First-principles data

PBEsol predicts that the (100) CaPtAuAl₂ surface (space group #129) (8.6 Å thick film) has a work function of 3.92 eV. MACE-MPA-0 (machine-learned potential) gives a neutral Pt vacancy (next to 6 Au and 6 Pt) in Pt5Au4 (space group I4/mmm) (27-atom cell, Pt-rich) a formation energy of 0.63 eV.